DFT results

We ran transition-state theory on HSE06-D3(BJ)//r²SCAN+rVV10 on the reaction Ge2H6(g) → GeH3* + GeH3* (dissociative adsorption) at the two atoms of one dimer (bare Si and bare Si) on Si(001)-(2×1):H with one As atom immediately below the reaction site, which is itself not part of the H coverage (lateral cell area of 2.36 nm²) (remark: r2SCAN+rVV10 missed its lab check on barriers) and found that its log10 of the rate constant of crossing the barrier in s⁻¹ (from the adsorbed state, 800 °C) is 8.9 and its log10 of the rate constant of crossing the barrier in s⁻¹ (from the adsorbed state, 1000 °C) is 9.5. When the reaction H2O(g) → OH* + H* (dissociative adsorption) at two bonded surface atoms (bare Si and bare Si) on hydrogen-passivated silicon (110) surface outside the reaction site (lateral cell area of 1.25 nm²) is calculated with transition-state theory on r²SCAN+rVV10 (remark: this method missed its lab check on barriers), the log10 of the rate constant of crossing the barrier in s⁻¹ (from the adsorbed state, 1000 °C) is 11.3. When the reaction CH3* + H* → CH4(g) (recombinative desorption) at two neighbouring top atoms (Ge-CH3 and Ge-H) on otherwise H-covered Si(111) (1.15 nm² cell) is calculated with transition-state theory on rev-vdW-DF2//r²SCAN+rVV10 (remark: r2SCAN+rVV10 missed its lab check on barriers; a state with two lone dangling bonds may have a lower, spin-polarized form), the log10 of the rate constant of crossing the barrier in s⁻¹ (400 °C) is -3.8, the log10 of the rate constant of crossing the barrier in s⁻¹ (600 °C) is 0.1, the log10 of the rate constant of crossing the barrier in s⁻¹ (800 °C) is 2.6 and the log10 of the rate constant of crossing the barrier in s⁻¹ (1000 °C) is 4.3. When the reaction O-H* + (O)2AlEt* → (O)3Al* + C2H6 (later ligand exchange; following O-H* + AlEt3 → O-AlEt2* + C2H6 and then O-H* + O-AlEt2* → (O)2AlEt* + C2H6; the grafted Al is bonded to two O of the surface) on amorphous SiO$_2$ surface bearing 4.1 OH groups per nm² (lateral cell area of 1.45 nm²) is calculated with transition-state theory on r²SCAN+rVV10 (remark: this method missed its lab check on barriers; may be largely strain; one patch of a glass that a learned potential made), the log10 of the rate constant of crossing the barrier in s⁻¹ (100 °C) is -3.6, the log10 of the rate constant of crossing the barrier in s⁻¹ (200 °C) is -0.2, the log10 of the rate constant of crossing the barrier in s⁻¹ (300 °C) is 2.1 and the log10 of the rate constant of crossing the barrier in s⁻¹ (400 °C) is 3.6. We ran transition-state theory on ωB97M-V//r²SCAN+rVV10 on the reaction Ga(C2H5)3(g) → Ga(C2H5)2* + C2H5* (dissociative adsorption; Ga(C2H5)2 goes to the P atom and C2H5 to the In atom) at the two atoms of one dimer (bare In and bare P) on clean mixed-dimer InP(001)-(2×4) surface (lateral cell area of 2.77 nm²) (remark: r2SCAN+rVV10 missed its lab check on barriers; a lower path may exist) and found that its log10 of the rate constant of crossing the barrier in s⁻¹ (from the adsorbed state, 400 °C) is 8.6, its log10 of the rate constant of crossing the barrier in s⁻¹ (from the adsorbed state, 550 °C) is 9.4 and its log10 of the rate constant of crossing the barrier in s⁻¹ (from the adsorbed state, 700 °C) is 9.9. We ran transition-state theory on ωB97M-V//r²SCAN+rVV10 with a CCSD(T) cluster correction on the reaction SiH2(g) + H* → SiH3* (insertion in a surface bond) at a surface Si atom on H-covered (11$\bar{2}$0) surface of 4H-SiC (lateral cell area of 1.07 nm²) (remark: not checked against measurements) and found that its log10 of the rate constant of crossing the barrier in s⁻¹ (from the adsorbed state, 1100 °C) is 12.2, its log10 of the rate constant of crossing the barrier in s⁻¹ (from the adsorbed state, 1350 °C) is 12.3 and its log10 of the rate constant of crossing the barrier in s⁻¹ (from the adsorbed state, 1600 °C) is 12.4. We ran transition-state theory on rev-vdW-DF2//r²SCAN+rVV10 on the reaction ZnEt* → Zn* + Et* (further dissociation; following ZnEt2 → ZnEt* + Et*; the grafted Zn is bonded to three Ru of the surface) on Ru(0001) clean surface (lateral cell area of 1.01 nm²) (remark: not checked against measurements) and found that its log10 of the rate constant of crossing the barrier in s⁻¹ (100 °C) is 6.5, its log10 of the rate constant of crossing the barrier in s⁻¹ (200 °C) is 7.7, its log10 of the rate constant of crossing the barrier in s⁻¹ (300 °C) is 8.5 and its log10 of the rate constant of crossing the barrier in s⁻¹ (400 °C) is 9.0. When the reaction N-H* + Ta(NMe2)5 → N-Ta(NMe2)4* + HNMe2 (first ligand exchange) on β-Si$_3$N$_4$(0001) substrate with reactive-site densities of 6.0 NH$_2$/nm² and 6.0 NH/nm² (lateral cell area of 1.50 nm²) is calculated with transition-state theory on rev-vdW-DF2//r²SCAN+rVV10 (remark: r2SCAN+rVV10 missed its lab check on barriers), the log10 of the rate constant of crossing the barrier in s⁻¹ (from the adsorbed state, 100 °C) is -8.2, the log10 of the rate constant of crossing the barrier in s⁻¹ (from the adsorbed state, 200 °C) is -3.8, the log10 of the rate constant of crossing the barrier in s⁻¹ (from the adsorbed state, 300 °C) is -1.0 and the log10 of the rate constant of crossing the barrier in s⁻¹ (from the adsorbed state, 400 °C) is 1.0.